Calculated properties

Crystal  Space group  Case  Functional  Dilute heat of solution of Ta [eV]  Solution enthalpy ΔH_sol of Ta at the solid solubility limit [eV]  Ta solute misfit volume ΔV [Å^3]  Ta–vacancy binding energy [eV]
B2 TiRu  Pm-3m  dilute Ta solute  r²SCAN  -1.05  -0.10  2.9  0.24